DFT results

crystal & space group & case & functional & result \\
\hline
monoclinic MgSnO2 & P21/m & -0.5% uniaxial deformation along [010] & r2SCAN0 & computed bandgap 3.47 eV \\
trigonal ordered Cd0.5Zn0.5S0.5Se0.5 & P3m1 & -1.2% uniaxial deformation along [0001] & PET-MAD-S 1.6 (machine-learned potential) & E(ε) − E(0) 0.923 meV atom⁻¹; uniaxial stress σ (positive in tension) -1.008 GPa \\
cubic GdPt3 & Pm-3m & at the lattice parameters of GdIr3 & PBEsol+U & D(E) averaged from about 0.2 eV below to about 0.2 eV above EF 0.625 states/eV per atom; average vF 4.358 10⁵ m/s; spin polarization around the Fermi energy -2.60 %; highest spin moment of any atom 6.994 Bohr magnetons \\
cubic SnC7 & P-43m & - & PBE & directional harmonic mean hole mass ⟨1/mh*⟩⁻¹ 0.370 mₑ; arithmetic mean of the Voigt and Reuss shear moduli 195.2 GPa; polycrystalline Young's modulus (Hill) 470.1 GPa; single-crystal elastic constant C11 502.5 GPa; single-crystal elastic constant C12 145.8 GPa \\